Simulation summary

1. rhombohedral zinc silicon nitride [R-3m]: RPA@r²SCAN E_form -0.48 eV/atom
2. tetragonal K2CdGeS4 [I-4]: DFT-r2SCAN frequency of the lowest Γ-point optical mode (negative values denote imaginary frequencies) 59.91 1/cm, mean electronic dielectric constant ε∞ 4.186, isotropically averaged refractive index n(λ → ∞) 2.046, birefringence Δn (ne − no) -0.096
3. cubic ZrCu2Hg [Fm-3m]: r²SCAN+SOC E_form -0.20 eV/atom
4. monoclinic InBY4Sb6 [Cm]: r²SCAN+SOC E_form -0.45 eV/atom
5. rhombohedral ordered Sn0.25Si0.25Ge0.5 [R3m]: DFT-PBEsol electronic DOS in a window of about ±0.2 eV centered on the Fermi energy 0.057 states/eV per atom
6. monoclinic Ti4NbWAl6 [C2/m]: r²SCAN+D3(BJ)-ATM electronic DOS in a window of about ±0.4 eV centered on the Fermi energy 0.625 states/eV per atom
7. monoclinic Nb6C2ON3 [Cm], (001)-plane biaxial strain: +2.4%: DFT-HSE06 calculated band gap Eg 0.00 eV
8. rhombohedral Ti3N [R-3c]: DFT-PBEsol B0 167 GPa
9. tetragonal Cs2K2Mg4SbAs3 [I4mm]: DFT-r2SCAN frequency of the lowest Γ-point optical mode (negative values denote imaginary frequencies) 49.86 1/cm
10. monoclinic Ba2MgCaSe4 [P2/m]: DFT-r2SCAN ε(0) 17.3
11. trigonal CoAuIn3 [P3m1], at a pressure of 3 GPa: DFT-HSE06 calculated band gap Eg 0.00 eV
12. tetragonal NbIrCo2 [P4/mmm]: DFT-r2SCAN frequency of the lowest Γ-point optical mode (negative values denote imaginary frequencies) 151.5 1/cm, phonon contribution to the basal-plane electrical resistivity at 300 K 11.39 μΩ cm, phonon-induced electrical resistivity in the c direction at 300 K 9.593 μΩ cm, total EPC strength λ 0.214, mean free path le of conduction electrons at 300 K 12.72 nm
13. monoclinic CdZn3S3Te [Cm], -1.5% axial strain in the [100] direction: DFT-HSE06 (remark: without LO-TO splitting) highest optical phonon frequency at Γ 304 1/cm
14. trigonal Rb2LaAgI6 [P-3m1], in the Cs2LaAgI6 lattice: DFT-PBEsol mean electronic dielectric constant ε∞ 4.092, isotropically averaged refractive index n(λ → ∞) 2.023, birefringence Δn (ne − no) 0.044
15. tetragonal HfZrZn2Cu2Al2 [P-4m2]: HSE12s electronic DOS in a window of about ±0.2 eV centered on the Fermi energy 0.246 states/eV per atom
16. Cs2SeF2Cl4 [I4/mmm], +2.25% uniaxial strain along [110]: DFT-HSE06 calculated minimum direct band gap 3.804 eV
17. monoclinic YLuTa2O8 [C2]: DFT-PBEsol ε(0) 19.7
18. hexagonal Mg2AgAl [P63/mmc]: EAM (force field) (remark: without LO-TO splitting) highest optical phonon frequency at Γ 291 1/cm
19. tetragonal Cu2GaAlSe4 [I-4], shear strain of +1.8% between the [110] and [001] directions: DFT-PBEsol (remark: without LO-TO splitting) highest optical phonon frequency at Γ 345 1/cm
20. Cs3AuBr2 [I4/mmm]: DFT-PBEsol direction-averaged hole mass mh (harmonic mean) 0.800 m0, polycrystalline shear modulus in the Voigt-Reuss-Hill approximation 5.30 GPa, VRH Young's modulus 13.81 GPa, elastic stiffness coefficient c11 18.50 GPa, elastic stiffness coefficient c12 13.27 GPa
21. trigonal Ni2AgCuIn2 [P3m1], (11-20)-plane biaxial strain: -1%: HSEsol electronic DOS in a window of about ±0.2 eV centered on the Fermi energy 0.323 states/eV per atom, strain energy 1.850 meV per atom, mean biaxial stress (tension positive) -2.045 GPa
22. tetragonal Pt2AuZn3 [P4/mmm], at a pressure of 3 GPa: DFT-HSE06 (remark: without LO-TO splitting) highest optical phonon frequency at Γ 217 1/cm
23. cotunnite strontium fluoride: DFT (LDA) (remark: without LO-TO splitting) highest optical phonon frequency at Γ 389 1/cm; vs measured: SrF2 (fluorite, Fm-3m): highest zone-centre phonon = 383 cm⁻¹ (300 K)
24. orthorhombic WMo5 [Cmmm]: optPBE-vdW electronic DOS in a window of about ±0.2 eV centered on the Fermi energy 0.619 states/eV per atom
25. monoclinic PtAl7 [C2/m]: SCAN electronic DOS in a window of about ±0.2 eV centered on the Fermi energy 0.325 states/eV per atom
26. tetragonal MgZr2Rh [P4mm]: DFT-PBEsol (remark: without LO-TO splitting) highest optical phonon frequency at Γ 284 1/cm
27. anhydrous copper nitroprusside (FeCuC5N6O), (001)-plane biaxial strain: +2.4%: SevenNet-l3i5+D3(BJ) (machine-learned potential) (remark: doubtful: it relaxed to a cell whose proportions differ from the given one's by over 8%) strain energy -4.388 meV per atom, mean biaxial stress (tension positive) 0.464 GPa
28. monoclinic RbTlCuAuI4 [C2], uniaxially strained by +1% along [100], zero transverse strain: DFT-PBEsol calculated band gap Eg 2.23 eV
29. Ca4SnTe5 [I4/mmm]: MACE-MPA-0 (machine-learned potential) polycrystalline shear modulus in the Voigt-Reuss-Hill approximation 23.19 GPa, VRH Young's modulus 57.22 GPa, elastic stiffness coefficient c11 65.91 GPa, elastic stiffness coefficient c12 28.50 GPa, elastic stiffness coefficient c13 12.84 GPa, elastic stiffness coefficient c33 81.91 GPa
30. trigonal AuGeBi [P3m1]: r²SCAN-L average volume per atom 24.0 Å^3/atom
31. monoclinic NaAlSe2 [C2], -2.4% axial strain in the [010] direction: DFT-HSE06 calculated minimum direct band gap 3.791 eV
32. CuAu-type copper indium sulfide, biaxially strained by +3% in the (110) plane, cell otherwise fixed: DFT-HSE06 calculated band gap Eg 1.02 eV; vs measured: unstrained CuInS2 (chalcopyrite, I-42d): band gap = 1.53 eV (300 K)